DFT results

1. formation of Al(N(CH₃)₂)2* and acac* from (acac)Al(N(CH₃)₂)2* on CoAl(110) terminated by both Al and Co atoms, acac: acetylacetonate: r²SCAN+rVV10//rev-vdW-DF2 (remark: the same calculation in rev-vdW-DF2 missed its lab check; the slab's lower magnetic state isn't used) activation barrier from the adsorbed reactant 0.78 eV, energy of the transition state relative to the gas-phase reactant -2.21 eV
2. the reaction BHOC(CH3)(CHC(CH3)(O))* → BOC(CH3)(CHC(CH3)(O))* + H* on Ir(211): RPBE//rev-vdW-DF2 activation barrier from the adsorbed reactant 0.31 eV
3. elementary step CH₃CH₂CH₂* + * → CH₃CH₂CH* + H* on tetragonal MoSi₂(112) with Si termination: optB88-vdW//rev-vdW-DF2 (remark: the same calculation in rev-vdW-DF2 missed its lab check; the barrier may be too low, as DFT didn't follow the whole path) activation barrier from the adsorbed reactant 1.52 eV
4. reaction Ni(CO)4* → Ni(CO)3* + CO* on Al/Ni-terminated NiAl(110) precovered with 5.3 CH3 per nm², surface cell area 0.94 nm²: RPBE//rev-vdW-DF2 (remark: the layer rearranges into a lower form than its reference; counts from the reactant's rearranged layer; the top may be too high, as its layer is in a higher form than the reactant's; the reactant is unbound in this method, so this means little) activation barrier from the adsorbed reactant 1.33 eV
5. reaction SiN(CH₃)₂(a) → N(CH₃)₂(a) + Si(a) on NiSi₂(111) (Si termination): RPBE//rev-vdW-DF2 activation barrier from the adsorbed reactant 0.57 eV
6. surface step OH(ads) → H(ads) + O(ads) on C54-phase TiSi₂(111) with Si termination: optB88-vdW//rev-vdW-DF2 (remark: the same calculation in rev-vdW-DF2 missed its lab check) activation barrier from the adsorbed reactant 0.69 eV
7. the reaction CCHCHCO* → CHCHC* + CO* on Ru(10-11): rev-vdW-DF2 (remark: this method missed its lab check) activation barrier from the adsorbed reactant 0.79 eV
8. reaction MoCp2* → Mo(cyclo[CCHCHCHCH])(Cp)* + H* on Mo(110): optB88-vdW//rev-vdW-DF2 (remark: the same calculation in rev-vdW-DF2 missed its lab check) activation barrier from the adsorbed reactant 0.88 eV
9. the reaction Rh(acac)(cod)* → Rh(cyclo[CH2CH2CHCHCH2CHCHCH])(acac)* + H* on Rh(111) precovered with 5.1 H per nm², 1.57 nm² cell, acac: acetylacetonate, cod: 1,5-cyclooctadiene: r²SCAN+rVV10//rev-vdW-DF2 (remark: the same calculation in rev-vdW-DF2 missed its lab check on clean surfaces' barriers; the slab's lower magnetic state isn't used) activation barrier from the adsorbed reactant 0.86 eV
10. the reaction Si2* → 2 Si* on Al/Ir-terminated IrAl(110): rev-vdW-DF2 (remark: this method missed its lab check; the saddle is mainly another motion than the bond's breaking) activation barrier from the adsorbed reactant 0.07 eV
11. the reaction MoCp2* → Mo(Cp)* + (Cp)* on Si-terminated Mo3Si(110): RPBE//rev-vdW-DF2 (remark: the top lies below the separated reactants or products) activation barrier from the adsorbed reactant -0.10 eV
12. the reaction Ru(cyclo[C(CHCH3)CHCHCHCH])* → Ru* + cyclo[C(CHCH3)CHCHCHCH]* on Al-terminated RuAl(100): optB88-vdW//rev-vdW-DF2 (remark: the same calculation in rev-vdW-DF2 missed its lab check; DFT didn't follow the whole path; the saddle is mainly another motion than the bond's breaking) activation barrier from the adsorbed reactant 1.05 eV